Simulation summary

| crystal | space group | system | method | remark | result |
|---|---|---|---|---|---|
| trigonal Mo2CoNi2Si4(11-20) surface | P-3m1 | 7.5 Å thick film | optB88-vdW | doubtful: it includes the strain energy of another functional's geometry | surface energy γ 2.0 J/m2 |
| orthorhombic NbAu(100) surface | Cmme | 7.2 Å thick film | HSE06 | - | work function Φ 4.2 eV |
| monoclinic Pt2Cu3 | C2/m | neutral Cu vacancy (site 1 of 2), 30-atom supercell | HSEsol | - | density of states N(E) averaged over approximately EF ± 0.4 eV 0.357 states/eV per atom |
| Zr3NbGa2C2 | P3m1 | (11-20) surface, 6.5 Å film | PBEsol | - | density of states N(E) averaged over approximately EF ± 0.2 eV 0.650 states/eV per atom |
| tetragonal Ti8In | I4/mmm | - | r²SCAN | - | density of states N(E) averaged over approximately EF ± 0.2 eV 1.063 states/eV per atom |
| rock-salt NpTe(110) surface | - | 10.8 Å thick film | r²SCAN | doubtful | spin polarisation in the vicinity of the Fermi level 56.58 % |
| La2ScIr4Ga3 | C222 | - | HSEsol | - | density of states N(E) averaged over approximately EF ± 0.4 eV 0.420 states/eV per atom |
| hexagonal MgIrP | P-62m | - | AM05 | - | density of states N(E) averaged over approximately EF ± 0.4 eV 0.260 states/eV per atom |
| tetragonal HfNbNi2Si4 | P4mm | - | EV93 | doubtful | total magnetic moment per atom 0.1 μB/atom |
| TaIr5 | Cmmm | (010) surface, 5.8 Å film | r²SCAN | - | density of states N(E) averaged over approximately EF ± 0.2 eV 0.871 states/eV per atom |
| rhombohedral BaCu3S3 | R-3 | - | r²SCAN | - | density of states N(E) averaged over approximately EF ± 0.4 eV 0.643 states/eV per atom |
| Ca3Ag2Zn | P4/mmm | (101) surface, 6.9 Å film | r2SCAN+SOC | doubtful | density of states N(E) averaged over approximately EF ± 0.2 eV 0.660 states/eV per atom |